Calculated properties

At the r²SCAN+rVV10 level, K2LiPuBr6 (P21/c) shows a net magnetization of 0.19 T.

According to DFT (r2SCAN), Y₂Mn₁₇C₂ (yttrium manganese carbide) (P1, triclinic) has a net magnetization of 0.12 T and a spin polarization ratio at the Fermi level of 1 %.

According to DFT (r2SCAN), Ni₇GaB₂ (nickel gallium boride) (I4/mmm, tetragonal) has a net magnetization of 0.044 T and a spin polarization ratio at the Fermi level of -21 %.

At the r²SCAN+U level, SrNi₂F₆ (strontium nickel fluoride) (P3̄1m, trigonal) shows a net magnetization of 0.37 T.

According to r²SCAN+U, Na₃Tl₃PuI₈ (sodium thallium plutonium iodide) (R3̄m, rhombohedral) has a net magnetization of 0.11 T.

According to DFT (r2SCAN), Eu₃P₆O₆N₈ (P3̄, trigonal) has a net magnetization of 0.88 T.

According to r²SCAN+U+rVV10, KBiCrCl₆ (potassium bismuth chromium chloride) (C2/c, monoclinic) has a net magnetization of 0.18 T.

According to r²SCAN+U, Sr2Cu2CoO7 (P1) has a net magnetization of 0.25 T and a spin polarization ratio at the Fermi level of 24 %.

According to DFT (r2SCAN), Y₃Ir₂Si₂ (yttrium iridium silicide) (Pbcm, orthorhombic) has a net magnetization of 0.043 T and a spin polarization ratio at the Fermi level of -3 %.

At the r²SCAN+rVV10 level, Cs₃CeNp₃S₈ (cesium cerium neptunium sulfide) (R3̄m, rhombohedral) shows a net magnetization of 0.29 T and a spin polarization ratio at the Fermi level of 100 %.

According to DFT (r2SCAN), the Ti-Cu-In compound Ti₃Cu₂In₃ (P6̄2m, hexagonal) has a net magnetization of 0.004 T and a spin polarization ratio at the Fermi level of -35 %.

At the DFT (r2SCAN) level, La₄PdGe₃ (lanthanum palladium germanide) (Pmm2, orthorhombic) shows a net magnetization of 0.043 T and a spin polarization ratio at the Fermi level of 7 %.

At the r²SCAN+rVV10 level, KScPuCl6 (P-31c) shows a net magnetization of 0.26 T.

According to DFT (r2SCAN), the La-Mn-Ni compound LaMnNi₄ (Cmmm, orthorhombic) has a net magnetization of 0.64 T and a spin polarization ratio at the Fermi level of -46 %.

According to DFT (r2SCAN), AcAmN₂ (actinium americium nitride) (R3̄m, rhombohedral) has a net magnetization of 0.96 T and a spin polarization ratio at the Fermi level of 90 %.

At the DFT (r2SCAN) level, Eu₂ZnP₂ (europium zinc phosphide) (Cmc2₁, orthorhombic) shows a net magnetization of 1.39 T and a spin polarization ratio at the Fermi level of 96 %.

According to DFT (r2SCAN), Sr3Ca5 (R-3m) has a net magnetization of 0.025 T and a spin polarization ratio at the Fermi level of -15 %.

At the DFT (r2SCAN) level, the La-Y compound LaY₈ (Fmm2, orthorhombic) shows a net magnetization of 0.077 T and a spin polarization ratio at the Fermi level of 43 %.

At the DFT (r2SCAN) level, Ni₂RhB (nickel rhodium boride) (Cmcm, orthorhombic) shows a net magnetization of 0.16 T and a spin polarization ratio at the Fermi level of -40 %.

According to DFT (r2SCAN), Na₂SrGdF₈ (sodium strontium gadolinium fluoride) (I4̄m2, tetragonal) has a net magnetization of 0.41 T and a spin polarization ratio at the Fermi level of 99 %.

According to r²SCAN+U, FeRhF6 (P-31c) has a net magnetization of 0.61 T.

At the DFT (r2SCAN) level, the Sr-Rh-Sn-Bi compound Sr₂Rh₄SnBi₃ (P4̄m2, tetragonal) shows a net magnetization of 0.031 T and a spin polarization ratio at the Fermi level of 8 %.

According to DFT (r2SCAN), MnFe6Ge6 (Immm) has a net magnetization of 1.13 T and a spin polarization ratio at the Fermi level of -12 %.

According to DFT (r2SCAN), the Sc-Zr compound Sc₇Zr (Pmm2, orthorhombic) has a net magnetization of 0.23 T and a spin polarization ratio at the Fermi level of -5 %.